Calculated properties

We ran PET-OMat-S (machine-learned potential) on Pt₅Li (space group No. 123) and found that its volume is 15 A^3/atom.
We ran HISS on Zn₃AlO₄ (space group No. 121) and found that its near-Fermi-level density of states (DOS, window half-width ≈ 0.2 eV) is 0.090 states/eV per atom.
When AgAl₂Se₃I (space group No. 8) is calculated with OFR2, the conduction-band effective mass is 0.21 m0.
When In₃AlN₃Sb (space group No. 8) is calculated with r²SCAN-L, the near-Fermi-level density of states (DOS, window half-width ≈ 0.2 eV) is 0.047 states/eV per atom.
We ran SevenNet-0 (machine-learned potential) on ZrV2B2 (space group I4/mmm) and found that its G_VRH is 56.42 GPa, its VRH-averaged elastic modulus E is 156.7 GPa, its single-crystal elastic constant C11 is 257.9 GPa, its single-crystal elastic constant C12 is 228.1 GPa, its single-crystal elastic constant C13 is 178.4 GPa and its single-crystal elastic constant C33 is 463.6 GPa.
When Sr₂CaF₆ (space group No. 71) is calculated with r²SCAN+D3(BJ)-ATM, the relative permittivity εr (electronic contribution, averaged over directions) is 2.178 and the direction-averaged n(0) is 1.476.
We ran r²SCAN on MnFe₃ (space group No. 194) and found that its near-Fermi-level density of states (DOS, window half-width ≈ 0.2 eV) is 0.672 states/eV per atom, its spin polarization near the Fermi level is -57.97 % and its largest local spin magnetic moment μ_spin is 3.810 μ_B.
We ran GGA-PBEsol on Y₂CuAl (space group No. 225) and found that its volume is 22 A^3/atom.
When ScZn₂SbO₆ (space group No. 146) (+1.2% uniaxial strain along [0001]) is calculated with r²SCAN (remark: without LO-TO splitting), the maximum zone-center phonon frequency (no LO-TO splitting) is 715 cm-1.
We ran GGA-PBEsol on Sr₂ScO₃H (space group No. 107) and found that its static relative permittivity is 44.
We ran SevenNet-0 (machine-learned potential) on CaAlGa3O7 (space group P1) and found that its volume is 14 A^3/atom.
We ran PET-OMat-S (machine-learned potential) on Zn₃WN₄ (space group No. 121) (-1% biaxial strain in the (100) plane) and found that its strain energy Es is 1.457 meV atom⁻¹ and its mean in-plane stress σ∥ (positive = tensile) is -1.850 GPa.